First-principles data

tetragonal Si2TaW (space group P4/mmm) by MACE-MPA-0 (machine-learned potential) → elastic constant C44 15.27 GPa, Poisson's ratio (Hill average) 0.278